[hybrid DFT (HSE06)] H interstitial near the Si2N2O–Si(001) interface, z = 4.5 Å into a-Si2N2O (z = 0 at interface 2), nearest bonded atoms 1 N at q = +1 and 2 Si at q = -1 (remark: one site in one model; one charge is only metastable; its depth differs with its charge; this method missed its lab check): defect level (+1/-1) above EV of a-Si2N2O = 3.58 eV, E_CBM(a-Si2N2O) − ε(+1/-1) = 1.43 eV